Relaxed structures from a DFT study of an adlayer of atomic I on Al/Cu-terminated θ-CuAl2(101)

They can include metastable forms and reference structures, such as a clean host or a free molecule. Learned potentials proposed many of the starting structures, and made any amorphous part.

A slab (Al48Cu24I), relaxed in rev-vdW-DF2 with the first 30 atoms held:
73
Lattice="12.0884 0 0 -3.0221 11.6434 0 0 0 22.5" pbc="T T F"
Al 3.979 2.763 6
Al 10.023 2.763 6
Al 0.957 6.644 6
Al 7.001 6.644 6
Al -2.065 10.525 6
Al 3.979 10.525 6
Cu 0 1.254 6.348
Cu 6.044 1.254 6.348
Cu 3.022 5.135 6.348
Cu 9.066 5.135 6.348
Cu 0 9.016 6.348
Cu 6.044 9.016 6.348
Al 0.957 3.626 6.696
Al 7.001 3.626 6.696
Al 3.979 7.507 6.696
Al 10.023 7.507 6.696
Al 0.957 11.388 6.696
Al 7.001 11.388 6.696
Al 2.065 1.235 7.896
Al 8.11 1.235 7.896
Al -0.957 5.116 7.896
Al 5.088 5.116 7.896
Al 2.065 8.997 7.896
Al 8.11 8.997 7.896
Cu 3.022 3.607 8.244
Cu 9.066 3.607 8.244
Cu 0 7.488 8.244
Cu 6.044 7.488 8.244
Cu 3.022 11.369 8.244
Cu 9.066 11.369 8.244
Al 5.071 2.075 8.591
Al 11.13 2.09 8.594
Al 2.022 5.955 8.59
Al 8.098 5.955 8.61
Al 5.069 9.842 8.592
Al -0.963 9.862 8.588
Al 3.982 7.439 9.748
Al 10.014 7.497 9.693
Al 7.01 11.333 9.749
Al 0.974 3.569 9.793
Al 7.009 3.557 9.759
Al 0.978 11.325 9.763
Cu 3.014 2.031 10.143
Cu 9.054 2.043 10.145
Cu 6.03 5.922 10.145
Cu 3.007 9.799 10.143
Cu 9.049 9.818 10.132
Cu -0.04 5.931 10.198
Al 0.994 0.473 10.483
Al 7.001 0.495 10.507
Al 4.007 4.351 10.506
Al 10.042 4.37 10.516
Al 0.947 8.252 10.52
Al 6.99 8.276 10.491
Al 11.108 1.952 11.611
Al 2.068 5.89 11.57
Al 5.04 1.988 11.659
Al 8.059 5.894 11.664
Al -1.03 9.73 11.689
Al 5.034 9.764 11.66
Cu 3.06 0.387 12.033
Cu 9.078 0.431 12.029
Cu 6.072 4.306 12.034
Cu 3.055 8.185 12.03
Cu 9.022 8.229 12.004
Cu 0.066 4.257 12.084
Al -1.381 6.551 12.25
Al 7.704 2.514 12.347
Al 4.705 6.406 12.346
Al 7.702 10.308 12.346
Al 1.681 2.425 12.359
Al 1.66 10.247 12.352
I -0.549 5.425 14.481

A slab (Al48Cu24I), relaxed in rev-vdW-DF2 with the first 30 atoms held:
73
Lattice="12.0884 0 0 -3.0221 11.6434 0 0 0 22.5" pbc="T T F"
Al 3.979 2.763 6
Al 10.023 2.763 6
Al 0.957 6.644 6
Al 7.001 6.644 6
Al -2.065 10.525 6
Al 3.979 10.525 6
Cu 0 1.254 6.348
Cu 6.044 1.254 6.348
Cu 3.022 5.135 6.348
Cu 9.066 5.135 6.348
Cu 0 9.016 6.348
Cu 6.044 9.016 6.348
Al 0.957 3.626 6.696
Al 7.001 3.626 6.696
Al 3.979 7.507 6.696
Al 10.023 7.507 6.696
Al 0.957 11.388 6.696
Al 7.001 11.388 6.696
Al 2.065 1.235 7.896
Al 8.11 1.235 7.896
Al -0.957 5.116 7.896
Al 5.088 5.116 7.896
Al 2.065 8.997 7.896
Al 8.11 8.997 7.896
Cu 3.022 3.607 8.244
Cu 9.066 3.607 8.244
Cu 0 7.488 8.244
Cu 6.044 7.488 8.244
Cu 3.022 11.369 8.244
Cu 9.066 11.369 8.244
Al 5.062 2.078 8.591
Al 11.148 2.1 8.617
Al 2.045 5.972 8.564
Al 8.081 5.964 8.575
Al -0.988 9.831 8.577
Al 5.068 9.85 8.586
Al 7.008 3.565 9.749
Al 10.016 7.44 9.739
Al 3.99 7.458 9.736
Al 0.967 11.312 9.733
Al 0.993 3.605 9.8
Al 7.014 11.327 9.755
Cu 9.044 2.042 10.137
Cu 6.031 5.92 10.145
Cu 3.009 9.807 10.14
Cu 9.04 9.783 10.145
Cu 3.009 2.038 10.164
Cu -0.017 5.935 10.172
Al 0.981 0.406 10.477
Al 7.001 0.494 10.501
Al 3.993 4.362 10.513
Al 10.024 4.383 10.516
Al 0.959 8.275 10.492
Al 6.989 8.258 10.502
Al 2.085 5.947 11.523
Al 11.068 1.971 11.593
Al 8.061 5.882 11.645
Al 5.037 1.977 11.665
Al -1.015 9.708 11.667
Al 5.035 9.765 11.657
Cu 3.053 0.359 11.991
Cu 9.075 0.42 12.024
Cu 6.065 4.296 12.024
Cu 3.061 8.203 12.025
Cu 9.043 8.194 12.04
Cu -0.015 4.333 12.067
Al 1.605 2.359 12.235
Al 7.695 2.5 12.34
Al 4.703 6.411 12.328
Al -1.382 6.461 12.315
Al 1.67 10.261 12.348
Al 7.688 10.276 12.347
I 1.471 3.946 14.37

A slab (Al48Cu24I3), relaxed in rev-vdW-DF2 with the first 30 atoms held:
75
Lattice="12.0884 0 0 -3.0221 11.6434 0 0 0 22.5" pbc="T T F"
Al 3.979 2.763 6
Al 10.023 2.763 6
Al 0.957 6.644 6
Al 7.001 6.644 6
Al -2.065 10.525 6
Al 3.979 10.525 6
Cu 0 1.254 6.348
Cu 6.044 1.254 6.348
Cu 3.022 5.135 6.348
Cu 9.066 5.135 6.348
Cu 0 9.016 6.348
Cu 6.044 9.016 6.348
Al 0.957 3.626 6.696
Al 7.001 3.626 6.696
Al 3.979 7.507 6.696
Al 10.023 7.507 6.696
Al 0.957 11.388 6.696
Al 7.001 11.388 6.696
Al 2.065 1.235 7.896
Al 8.11 1.235 7.896
Al -0.957 5.116 7.896
Al 5.088 5.116 7.896
Al 2.065 8.997 7.896
Al 8.11 8.997 7.896
Cu 3.022 3.607 8.244
Cu 9.066 3.607 8.244
Cu 0 7.488 8.244
Cu 6.044 7.488 8.244
Cu 3.022 11.369 8.244
Cu 9.066 11.369 8.244
Al 5.034 2.063 8.59
Al 11.141 2.095 8.61
Al 2.03 5.969 8.578
Al 8.105 5.959 8.61
Al 5.069 9.826 8.607
Al -0.981 9.862 8.581
Al 0.964 3.628 9.721
Al 6.997 3.551 9.743
Al 10.014 7.514 9.708
Al 6.987 11.368 9.693
Al 3.988 7.433 9.754
Al 0.973 11.321 9.786
Cu 9.036 2.041 10.127
Cu 6.02 5.913 10.133
Cu 3.007 9.787 10.133
Cu 2.979 2.027 10.185
Cu -0.047 5.935 10.173
Cu 9.009 9.821 10.182
Al 0.974 0.452 10.494
Al 7.003 0.48 10.491
Al 3.984 4.347 10.513
Al 10.035 4.346 10.475
Al 0.994 8.222 10.489
Al 6.979 8.263 10.505
Al -0.959 9.719 11.548
Al 5.071 2 11.584
Al 8.041 5.843 11.625
Al 2.047 5.87 11.576
Al 11.041 1.927 11.662
Al 5.007 9.769 11.695
Cu 9.012 0.454 12.014
Cu -0.007 4.273 12.032
Cu 6.062 4.298 12.026
Cu 3.07 8.151 12.032
Cu 9.046 8.182 12.041
Cu 3.099 0.352 12.084
Al 1.59 2.506 12.215
Al -1.424 6.433 12.212
Al 7.655 10.41 12.259
Al 7.7 2.526 12.356
Al 4.694 6.367 12.353
Al 1.692 10.174 12.369
I 2.424 1.524 14.492
I -0.562 5.38 14.466
I 8.557 9.269 14.472

A slab (Al48Cu24I3), relaxed in rev-vdW-DF2 with the first 30 atoms held:
75
Lattice="12.0884 0 0 -3.0221 11.6434 0 0 0 22.5" pbc="T T F"
Al 3.979 2.763 6
Al 10.023 2.763 6
Al 0.957 6.644 6
Al 7.001 6.644 6
Al -2.065 10.525 6
Al 3.979 10.525 6
Cu 0 1.254 6.348
Cu 6.044 1.254 6.348
Cu 3.022 5.135 6.348
Cu 9.066 5.135 6.348
Cu 0 9.016 6.348
Cu 6.044 9.016 6.348
Al 0.957 3.626 6.696
Al 7.001 3.626 6.696
Al 3.979 7.507 6.696
Al 10.023 7.507 6.696
Al 0.957 11.388 6.696
Al 7.001 11.388 6.696
Al 2.065 1.235 7.896
Al 8.11 1.235 7.896
Al -0.957 5.116 7.896
Al 5.088 5.116 7.896
Al 2.065 8.997 7.896
Al 8.11 8.997 7.896
Cu 3.022 3.607 8.244
Cu 9.066 3.607 8.244
Cu 0 7.488 8.244
Cu 6.044 7.488 8.244
Cu 3.022 11.369 8.244
Cu 9.066 11.369 8.244
Al 5.042 2.062 8.601
Al 11.101 2.086 8.589
Al 2.05 5.97 8.589
Al 8.11 5.98 8.592
Al -0.99 9.838 8.592
Al 5.099 9.84 8.622
Al 0.942 3.608 9.685
Al 6.972 3.606 9.674
Al 7.008 11.392 9.733
Al 3.997 7.435 9.759
Al 10.046 7.447 9.787
Al 0.961 11.319 9.783
Cu -0.019 5.924 10.123
Cu 6.023 5.921 10.127
Cu 3.004 9.786 10.129
Cu 2.981 2.044 10.191
Cu 9.017 2.072 10.179
Cu 9.029 9.795 10.185
Al 0.984 0.462 10.524
Al 7.014 0.484 10.497
Al 3.946 4.391 10.51
Al 10.017 4.391 10.48
Al 0.994 8.214 10.487
Al 7.035 8.203 10.493
Al 5.084 2.033 11.586
Al 11.126 2.026 11.567
Al -0.952 9.725 11.554
Al 5.018 9.708 11.633
Al 1.971 5.846 11.716
Al 8.039 5.812 11.68
Cu 9.063 0.425 12.035
Cu -0.02 4.319 11.996
Cu 6.002 4.341 12.008
Cu 3.042 8.146 12.031
Cu 3.1 0.379 12.083
Cu 9.121 8.117 12.081
Al 7.636 10.281 12.209
Al 1.68 2.672 12.252
Al 7.727 2.715 12.257
Al -1.363 6.312 12.385
Al 4.665 6.382 12.362
Al 1.688 10.186 12.359
I 2.5 1.544 14.485
I 8.587 1.511 14.46
I 8.484 9.346 14.494

A slab (Al48Cu24I3), relaxed in rev-vdW-DF2 with the first 30 atoms held:
75
Lattice="12.0884 0 0 -3.0221 11.6434 0 0 0 22.5" pbc="T T F"
Al 3.979 2.763 6
Al 10.023 2.763 6
Al 0.957 6.644 6
Al 7.001 6.644 6
Al -2.065 10.525 6
Al 3.979 10.525 6
Cu 0 1.254 6.348
Cu 6.044 1.254 6.348
Cu 3.022 5.135 6.348
Cu 9.066 5.135 6.348
Cu 0 9.016 6.348
Cu 6.044 9.016 6.348
Al 0.957 3.626 6.696
Al 7.001 3.626 6.696
Al 3.979 7.507 6.696
Al 10.023 7.507 6.696
Al 0.957 11.388 6.696
Al 7.001 11.388 6.696
Al 2.065 1.235 7.896
Al 8.11 1.235 7.896
Al -0.957 5.116 7.896
Al 5.088 5.116 7.896
Al 2.065 8.997 7.896
Al 8.11 8.997 7.896
Cu 3.022 3.607 8.244
Cu 9.066 3.607 8.244
Cu 0 7.488 8.244
Cu 6.044 7.488 8.244
Cu 3.022 11.369 8.244
Cu 9.066 11.369 8.244
Al 5.102 2.093 8.625
Al 11.127 2.103 8.594
Al 2.012 5.948 8.575
Al 8.104 5.97 8.583
Al 5.059 9.827 8.588
Al -0.991 9.86 8.578
Al 3.963 7.428 9.731
Al 10.015 7.516 9.695
Al 6.982 11.369 9.674
Al 0.981 3.562 9.792
Al 7.037 3.598 9.808
Al 0.97 11.324 9.751
Cu 3.005 2.029 10.134
Cu 2.995 9.781 10.135
Cu 9.045 2.052 10.156
Cu -0.028 5.91 10.177
Cu 6.026 5.932 10.17
Cu 9.014 9.834 10.178
Al 6.998 0.436 10.464
Al 0.956 0.493 10.49
Al 10.069 4.331 10.512
Al 3.991 4.359 10.518
Al 0.958 8.231 10.508
Al 6.984 8.286 10.493
Al 8.127 5.917 11.521
Al 5.01 1.966 11.635
Al 2.058 5.889 11.575
Al -0.978 9.765 11.571
Al 11.059 1.915 11.691
Al 5.01 9.743 11.688
Cu 3.051 0.389 12.025
Cu 9.02 0.405 11.975
Cu 3.016 8.196 12.035
Cu 9.07 8.202 12.034
Cu 0.064 4.231 12.082
Cu 6.014 4.329 12.068
Al -1.348 6.482 12.197
Al 7.628 2.379 12.282
Al 4.671 6.459 12.317
Al 7.68 10.415 12.267
Al 1.65 2.388 12.376
Al 1.669 10.267 12.351
I 7.579 4.133 14.331
I -0.397 5.595 14.467
I 8.505 9.197 14.478

A slab (Al48Cu24I3), relaxed in rev-vdW-DF2 with the first 30 atoms held:
75
Lattice="12.0884 0 0 -3.0221 11.6434 0 0 0 22.5" pbc="T T F"
Al 3.979 2.763 6
Al 10.023 2.763 6
Al 0.957 6.644 6
Al 7.001 6.644 6
Al -2.065 10.525 6
Al 3.979 10.525 6
Cu 0 1.254 6.348
Cu 6.044 1.254 6.348
Cu 3.022 5.135 6.348
Cu 9.066 5.135 6.348
Cu 0 9.016 6.348
Cu 6.044 9.016 6.348
Al 0.957 3.626 6.696
Al 7.001 3.626 6.696
Al 3.979 7.507 6.696
Al 10.023 7.507 6.696
Al 0.957 11.388 6.696
Al 7.001 11.388 6.696
Al 2.065 1.235 7.896
Al 8.11 1.235 7.896
Al -0.957 5.116 7.896
Al 5.088 5.116 7.896
Al 2.065 8.997 7.896
Al 8.11 8.997 7.896
Cu 3.022 3.607 8.244
Cu 9.066 3.607 8.244
Cu 0 7.488 8.244
Cu 6.044 7.488 8.244
Cu 3.022 11.369 8.244
Cu 9.066 11.369 8.244
Al 5.076 2.099 8.566
Al 11.11 2.092 8.571
Al 2.041 5.935 8.595
Al 8.077 5.966 8.589
Al -0.97 9.854 8.616
Al 5.077 9.85 8.609
Al 0.956 3.55 9.749
Al 3.967 7.473 9.681
Al 6.998 11.378 9.693
Al 7.017 3.584 9.763
Al 10.033 7.444 9.783
Al 0.982 11.365 9.788
Cu 9.049 2.043 10.126
Cu -0.024 5.891 10.136
Cu 3.001 9.815 10.149
Cu 3.001 2.049 10.168
Cu 6.002 5.933 10.189
Cu 9.013 9.806 10.184
Al 0.926 0.506 10.528
Al 7.018 0.486 10.478
Al 10.053 4.337 10.482
Al 3.977 4.392 10.506
Al 0.972 8.173 10.466
Al 6.99 8.248 10.524
Al 5.108 2.044 11.503
Al 8.115 5.862 11.548
Al -0.985 9.762 11.531
Al 11.04 1.968 11.701
Al 1.991 5.842 11.692
Al 4.987 9.729 11.733
Cu 9.032 0.419 11.994
Cu -0.005 4.278 12.041
Cu 2.987 8.16 11.967
Cu 3.007 0.453 12.062
Cu 6.114 4.283 12.077
Cu 9.128 8.141 12.075
Al 1.621 2.536 12.324
Al 4.67 6.521 12.259
Al 1.612 10.151 12.255
Al 7.653 10.365 12.25
Al 7.73 2.464 12.353
Al -1.345 6.314 12.366
I 4.524 0.153 14.356
I 5.501 5.409 14.496
I 8.584 9.33 14.484

A slab (Al48Cu24I5), relaxed in rev-vdW-DF2 with the first 30 atoms held:
77
Lattice="12.0884 0 0 -3.0221 11.6434 0 0 0 22.5" pbc="T T F"
Al 3.979 2.763 6
Al 10.023 2.763 6
Al 0.957 6.644 6
Al 7.001 6.644 6
Al -2.065 10.525 6
Al 3.979 10.525 6
Cu 0 1.254 6.348
Cu 6.044 1.254 6.348
Cu 3.022 5.135 6.348
Cu 9.066 5.135 6.348
Cu 0 9.016 6.348
Cu 6.044 9.016 6.348
Al 0.957 3.626 6.696
Al 7.001 3.626 6.696
Al 3.979 7.507 6.696
Al 10.023 7.507 6.696
Al 0.957 11.388 6.696
Al 7.001 11.388 6.696
Al 2.065 1.235 7.896
Al 8.11 1.235 7.896
Al -0.957 5.116 7.896
Al 5.088 5.116 7.896
Al 2.065 8.997 7.896
Al 8.11 8.997 7.896
Cu 3.022 3.607 8.244
Cu 9.066 3.607 8.244
Cu 0 7.488 8.244
Cu 6.044 7.488 8.244
Cu 3.022 11.369 8.244
Cu 9.066 11.369 8.244
Al 5.051 2.091 8.582
Al 11.13 2.086 8.607
Al 8.072 5.945 8.605
Al 2.047 5.968 8.599
Al -0.988 9.85 8.591
Al 5.046 9.838 8.588
Al 0.956 3.62 9.713
Al 3.973 7.497 9.714
Al 9.999 7.498 9.701
Al 0.938 11.386 9.695
Al 6.979 11.36 9.684
Al 7.01 3.553 9.777
Cu 9.036 2.03 10.117
Cu 2.961 2.043 10.173
Cu -0.06 5.923 10.165
Cu 5.993 5.906 10.174
Cu 2.968 9.813 10.167
Cu 9 9.813 10.174
Al 0.934 0.47 10.488
Al 7.009 0.48 10.476
Al 4.007 4.317 10.497
Al 10.041 4.322 10.481
Al 0.971 8.216 10.481
Al 6.99 8.237 10.507
Al 5.062 1.953 11.571
Al 2.029 5.837 11.559
Al 8.077 5.852 11.559
Al -0.993 9.731 11.552
Al 5.054 9.772 11.592
Al 11.012 1.928 11.698
Cu 3.013 0.396 12.039
Cu 9.03 0.421 12.003
Cu -0.023 4.273 12.043
Cu 3.029 8.16 12.032
Cu 9.049 8.178 12.042
Cu 6.103 4.235 12.077
Al 1.563 2.513 12.221
Al -1.405 6.445 12.211
Al 4.647 6.409 12.216
Al 1.628 10.323 12.219
Al 7.69 10.414 12.263
Al 7.704 2.423 12.385
I 2.463 1.5 14.474
I -0.55 5.415 14.474
I 5.48 5.444 14.498
I 2.474 9.247 14.469
I 8.578 9.265 14.477

A slab (Al48Cu24I5), relaxed in rev-vdW-DF2 with the first 30 atoms held:
77
Lattice="12.0884 0 0 -3.0221 11.6434 0 0 0 22.5" pbc="T T F"
Al 3.979 2.763 6
Al 10.023 2.763 6
Al 0.957 6.644 6
Al 7.001 6.644 6
Al -2.065 10.525 6
Al 3.979 10.525 6
Cu 0 1.254 6.348
Cu 6.044 1.254 6.348
Cu 3.022 5.135 6.348
Cu 9.066 5.135 6.348
Cu 0 9.016 6.348
Cu 6.044 9.016 6.348
Al 0.957 3.626 6.696
Al 7.001 3.626 6.696
Al 3.979 7.507 6.696
Al 10.023 7.507 6.696
Al 0.957 11.388 6.696
Al 7.001 11.388 6.696
Al 2.065 1.235 7.896
Al 8.11 1.235 7.896
Al -0.957 5.116 7.896
Al 5.088 5.116 7.896
Al 2.065 8.997 7.896
Al 8.11 8.997 7.896
Cu 3.022 3.607 8.244
Cu 9.066 3.607 8.244
Cu 0 7.488 8.244
Cu 6.044 7.488 8.244
Cu 3.022 11.369 8.244
Cu 9.066 11.369 8.244
Al 5.069 2.077 8.585
Al 11.094 2.095 8.564
Al 2.007 5.933 8.584
Al 8.082 5.972 8.593
Al -0.96 9.868 8.613
Al 5.081 9.856 8.61
Al 6.983 3.625 9.687
Al 3.943 7.472 9.672
Al 10.009 7.505 9.694
Al 7.002 11.391 9.702
Al 0.955 3.554 9.759
Al 0.995 11.35 9.813
Cu 2.992 9.806 10.143
Cu 3.001 2.035 10.168
Cu 9.019 2.043 10.161
Cu -0.05 5.898 10.173
Cu 5.978 5.94 10.174
Cu 9.009 9.816 10.167
Al 0.968 0.47 10.499
Al 7.001 0.472 10.501
Al 10.045 4.324 10.491
Al 3.98 4.371 10.494
Al 0.952 8.193 10.468
Al 6.974 8.243 10.483
Al 8.077 5.854 11.547
Al 5.078 2.025 11.568
Al 11.108 1.966 11.557
Al 2.035 5.869 11.597
Al -0.996 9.729 11.562
Al 4.966 9.694 11.708
Cu 9.04 0.396 12.037
Cu 6.036 4.317 12.046
Cu 2.975 8.166 11.98
Cu 9.053 8.16 12.021
Cu 3.005 0.404 12.065
Cu 0.031 4.259 12.084
Al 7.707 2.616 12.199
Al -1.388 6.445 12.203
Al 7.603 10.278 12.214
Al 1.629 2.459 12.326
Al 4.671 6.543 12.267
Al 1.602 10.127 12.319
I 4.612 0.339 14.318
I 8.726 1.692 14.442
I 5.491 5.344 14.486
I -0.585 5.479 14.494
I 8.536 9.266 14.46

A slab (Al48Cu24I6), relaxed in rev-vdW-DF2 with the first 30 atoms held:
78
Lattice="12.0884 0 0 -3.0221 11.6434 0 0 0 22.5" pbc="T T F"
Al 3.979 2.763 6
Al 10.023 2.763 6
Al 0.957 6.644 6
Al 7.001 6.644 6
Al -2.065 10.525 6
Al 3.979 10.525 6
Cu 0 1.254 6.348
Cu 6.044 1.254 6.348
Cu 3.022 5.135 6.348
Cu 9.066 5.135 6.348
Cu 0 9.016 6.348
Cu 6.044 9.016 6.348
Al 0.957 3.626 6.696
Al 7.001 3.626 6.696
Al 3.979 7.507 6.696
Al 10.023 7.507 6.696
Al 0.957 11.388 6.696
Al 7.001 11.388 6.696
Al 2.065 1.235 7.896
Al 8.11 1.235 7.896
Al -0.957 5.116 7.896
Al 5.088 5.116 7.896
Al 2.065 8.997 7.896
Al 8.11 8.997 7.896
Cu 3.022 3.607 8.244
Cu 9.066 3.607 8.244
Cu 0 7.488 8.244
Cu 6.044 7.488 8.244
Cu 3.022 11.369 8.244
Cu 9.066 11.369 8.244
Al 5.054 2.082 8.593
Al 11.098 2.082 8.593
Al 2.032 5.963 8.593
Al 8.076 5.963 8.593
Al -0.991 9.844 8.593
Al 5.054 9.845 8.593
Al 0.938 3.615 9.698
Al 6.982 3.616 9.698
Al 3.96 7.496 9.698
Al 10.004 7.496 9.698
Al 0.938 11.377 9.697
Al 6.983 11.378 9.699
Cu 2.956 2.042 10.165
Cu 9 2.042 10.165
Cu -0.067 5.923 10.165
Cu 5.977 5.923 10.165
Cu 2.956 9.804 10.165
Cu 9 9.804 10.165
Al 0.956 0.455 10.483
Al 7 0.455 10.483
Al 3.978 4.336 10.483
Al 10.022 4.336 10.483
Al 0.956 8.217 10.483
Al 7.001 8.217 10.483
Al 5.036 1.961 11.571
Al 11.081 1.963 11.57
Al 2.014 5.843 11.57
Al 8.058 5.843 11.57
Al -1.008 9.724 11.57
Al 5.036 9.724 11.569
Cu 3.006 0.394 12.038
Cu 9.051 0.395 12.038
Cu -0.016 4.276 12.038
Cu 6.028 4.275 12.038
Cu 3.006 8.157 12.038
Cu 9.051 8.157 12.038
Al 1.61 2.551 12.22
Al 7.654 2.55 12.22
Al -1.412 6.432 12.22
Al 4.631 6.431 12.22
Al 1.61 10.314 12.22
Al 7.654 10.312 12.22
I 2.47 1.515 14.478
I 8.517 1.511 14.476
I -0.548 5.395 14.477
I 5.493 5.392 14.477
I 2.47 9.275 14.477
I 8.518 9.276 14.477

A slab (Al48Cu24I6), relaxed in rev-vdW-DF2 with the first 30 atoms held:
78
Lattice="12.0884 0 0 -3.0221 11.6434 0 0 0 22.5" pbc="T T F"
Al 3.979 2.763 6
Al 10.023 2.763 6
Al 0.957 6.644 6
Al 7.001 6.644 6
Al -2.065 10.525 6
Al 3.979 10.525 6
Cu 0 1.254 6.348
Cu 6.044 1.254 6.348
Cu 3.022 5.135 6.348
Cu 9.066 5.135 6.348
Cu 0 9.016 6.348
Cu 6.044 9.016 6.348
Al 0.957 3.626 6.696
Al 7.001 3.626 6.696
Al 3.979 7.507 6.696
Al 10.023 7.507 6.696
Al 0.957 11.388 6.696
Al 7.001 11.388 6.696
Al 2.065 1.235 7.896
Al 8.11 1.235 7.896
Al -0.957 5.116 7.896
Al 5.088 5.116 7.896
Al 2.065 8.997 7.896
Al 8.11 8.997 7.896
Cu 3.022 3.607 8.244
Cu 9.066 3.607 8.244
Cu 0 7.488 8.244
Cu 6.044 7.488 8.244
Cu 3.022 11.369 8.244
Cu 9.066 11.369 8.244
Al 5.054 2.083 8.592
Al 11.097 2.082 8.593
Al 2.031 5.963 8.594
Al 8.074 5.963 8.594
Al -0.991 9.844 8.593
Al 5.053 9.845 8.593
Al 0.938 3.613 9.698
Al 6.982 3.614 9.699
Al 3.96 7.495 9.698
Al 10.004 7.495 9.698
Al 0.938 11.376 9.697
Al 6.982 11.376 9.698
Cu 2.957 2.04 10.166
Cu 9 2.04 10.166
Cu -0.067 5.921 10.165
Cu 5.977 5.922 10.166
Cu 2.955 9.803 10.166
Cu 8.999 9.803 10.165
Al 0.959 0.453 10.483
Al 7.003 0.453 10.483
Al 3.981 4.333 10.484
Al 10.024 4.334 10.483
Al 0.959 8.216 10.484
Al 7.002 8.216 10.484
Al 5.038 1.959 11.57
Al 11.083 1.959 11.568
Al 2.015 5.84 11.568
Al 8.059 5.842 11.568
Al -1.005 9.723 11.567
Al 5.039 9.725 11.568
Cu 3.007 0.394 12.042
Cu 9.053 0.395 12.041
Cu -0.015 4.275 12.04
Cu 6.03 4.275 12.04
Cu 3.008 8.157 12.04
Cu 9.052 8.157 12.04
Al 1.609 2.548 12.221
Al 7.653 2.548 12.222
Al -1.414 6.428 12.221
Al 4.63 6.427 12.221
Al 1.612 10.314 12.222
Al 7.656 10.312 12.221
I 2.459 1.504 14.48
I 8.512 1.508 14.48
I -0.555 5.387 14.479
I 5.487 5.387 14.479
I 2.463 9.263 14.48
I 8.511 9.266 14.479

A slab (Al48Cu24I7), relaxed in rev-vdW-DF2 with the first 30 atoms held:
79
Lattice="12.0884 0 0 -3.0221 11.6434 0 0 0 22.5" pbc="T T F"
Al 3.979 2.763 6
Al 10.023 2.763 6
Al 0.957 6.644 6
Al 7.001 6.644 6
Al -2.065 10.525 6
Al 3.979 10.525 6
Cu 0 1.254 6.348
Cu 6.044 1.254 6.348
Cu 3.022 5.135 6.348
Cu 9.066 5.135 6.348
Cu 0 9.016 6.348
Cu 6.044 9.016 6.348
Al 0.957 3.626 6.696
Al 7.001 3.626 6.696
Al 3.979 7.507 6.696
Al 10.023 7.507 6.696
Al 0.957 11.388 6.696
Al 7.001 11.388 6.696
Al 2.065 1.235 7.896
Al 8.11 1.235 7.896
Al -0.957 5.116 7.896
Al 5.088 5.116 7.896
Al 2.065 8.997 7.896
Al 8.11 8.997 7.896
Cu 3.022 3.607 8.244
Cu 9.066 3.607 8.244
Cu 0 7.488 8.244
Cu 6.044 7.488 8.244
Cu 3.022 11.369 8.244
Cu 9.066 11.369 8.244
Al 5.072 2.093 8.575
Al 11.082 2.083 8.583
Al 2.026 5.949 8.584
Al 8.089 5.97 8.576
Al -0.975 9.862 8.619
Al 5.065 9.852 8.588
Al 6.996 3.61 9.691
Al 3.953 7.487 9.67
Al 9.998 7.499 9.685
Al 0.972 11.392 9.715
Al 6.985 11.387 9.716
Al 0.945 3.556 9.762
Cu -0.043 5.907 10.146
Cu 6.003 5.929 10.143
Cu 2.979 2.039 10.173
Cu 9.002 2.026 10.203
Cu 2.96 9.792 10.15
Cu 8.999 9.829 10.18
Al 0.894 0.521 10.514
Al 6.916 0.475 10.506
Al 4.023 4.327 10.481
Al 10.095 4.283 10.511
Al 0.945 8.195 10.469
Al 7.016 8.223 10.463
Al 2.069 5.844 11.538
Al 8.125 5.84 11.51
Al 5.027 9.683 11.547
Al -1.042 9.715 11.604
Al 11.04 1.907 11.726
Al 5.006 2.036 11.662
Cu 8.964 0.336 12.043
Cu 2.991 0.359 11.995
Cu 0.095 4.278 12.026
Cu 6.096 4.329 12.021
Cu 3.009 8.141 12.021
Cu 9.048 8.15 12.025
Al 7.629 2.522 12.235
Al -1.343 6.477 12.18
Al 4.699 6.483 12.202
Al 1.545 10.216 12.188
Al 7.634 10.295 12.268
Al 1.609 2.427 12.438
I 3.734 1.818 14.247
I -0.115 1.415 14.41
I -0.496 5.486 14.439
I 8.009 1.225 14.482
I 5.597 5.474 14.453
I 8.252 8.956 14.469
I 2.406 9.228 14.457

A slab (Al48Cu24I7), relaxed in rev-vdW-DF2 with the first 30 atoms held:
79
Lattice="12.0884 0 0 -3.0221 11.6434 0 0 0 22.5" pbc="T T F"
Al 3.979 2.763 6
Al 10.023 2.763 6
Al 0.957 6.644 6
Al 7.001 6.644 6
Al -2.065 10.525 6
Al 3.979 10.525 6
Cu 0 1.254 6.348
Cu 6.044 1.254 6.348
Cu 3.022 5.135 6.348
Cu 9.066 5.135 6.348
Cu 0 9.016 6.348
Cu 6.044 9.016 6.348
Al 0.957 3.626 6.696
Al 7.001 3.626 6.696
Al 3.979 7.507 6.696
Al 10.023 7.507 6.696
Al 0.957 11.388 6.696
Al 7.001 11.388 6.696
Al 2.065 1.235 7.896
Al 8.11 1.235 7.896
Al -0.957 5.116 7.896
Al 5.088 5.116 7.896
Al 2.065 8.997 7.896
Al 8.11 8.997 7.896
Cu 3.022 3.607 8.244
Cu 9.066 3.607 8.244
Cu 0 7.488 8.244
Cu 6.044 7.488 8.244
Cu 3.022 11.369 8.244
Cu 9.066 11.369 8.244
Al 5.018 2.061 8.576
Al 11.13 2.103 8.573
Al 8.066 5.948 8.586
Al 2.05 5.98 8.578
Al -0.934 9.876 8.638
Al 5.054 9.864 8.629
Al 0.958 3.612 9.707
Al 6.939 3.566 9.68
Al 3.951 7.506 9.709
Al 9.976 7.471 9.67
Al 7.009 11.386 9.708
Al 0.996 11.397 9.843
Cu 9.04 2.056 10.117
Cu -0.03 5.938 10.142
Cu 6.012 5.931 10.164
Cu 2.964 9.849 10.234
Cu 9.028 9.803 10.175
Cu 3.001 2.038 10.265
Al 0.991 8.247 10.45
Al 0.943 0.477 10.464
Al 7.004 0.553 10.492
Al 4.058 4.316 10.495
Al 10.079 4.399 10.452
Al 6.983 8.247 10.485
Al 11.113 2.04 11.532
Al 2.085 5.837 11.515
Al 8.143 5.889 11.558
Al -0.972 9.686 11.601
Al 5.161 2.021 11.674
Al 5.023 9.771 11.652
Cu 9.08 0.455 12.012
Cu 6.126 4.303 12.044
Cu 0.02 4.355 12.034
Cu 9.063 8.15 12.034
Cu 2.883 0.337 12.11
Cu 3.027 8.167 12.052
Al 8.179 3.06 12.193
Al 4.705 6.473 12.22
Al -1.06 6.79 12.234
Al 7.63 10.293 12.223
Al 1.613 2.586 12.27
Al 1.676 10.332 12.423
I 5.529 0.697 14.144
I 9.263 1.902 14.338
I -0.727 5.352 14.431
I 1.85 8.526 14.424
I 1.65 1.218 14.502
I 5.357 5.261 14.472
I 8.343 9.136 14.479
